Calculated properties

Q: What does HSE06 give for Cd substituting for Ge in Hf4Co7Ge6 (Im-3m) (1 in 12) (remark: doubtful: it includes the strain energy of another functional's geometry)?
A: The substitution energy is 1.59 eV.

In the lab, undoped GeO2 (amorphous) shows an optical gap of 5.63 eV.
Q: What does N12 give for substitutional Pt on the Ge site (Pt<sub>Ge</sub>) in alpha-cristobalite GeO<sub>2</sub> (P4<sub>1</sub>2<sub>1</sub>2) (1 of 8 replaced)?
A: The calculated widest gap near the Fermi level is 1.873 eV and the calculated gap between filled and empty levels is 0.321 eV.

Q: What does LDA give for substitutional Ge on the Sn site (Ge<sub>Sn</sub>) in PtAu<sub>2</sub>Sn<sub>3</sub> (R-3c) (1 of 12 replaced)?
A: The density of states within about 0.4 eV of the Fermi level is 0.382 states/eV per atom.

Q: What does HISS give for the (110) surface plane of V<sub>4</sub>MoMn<sub>5</sub> (P4/mmm) (thickness t = 8.1 Å) (remark: doubtful: it includes the strain energy of another functional's geometry)?
A: The surface energy is 3.95 J/m².